DFT results

gas-phase reaction Mo(MeCp)(CO)(NO) + Si(OH)3(Si(OH)3) → Mo(Si(OH)3)2(MeCp)(CO)(NO), second reactant: a molecular model of an oxygen vacancy, which is an Si-Si bond; surface modeled: silica by ωB97X-D3(BJ) → q(Mo) (Hirshfeld, product) 0.31 e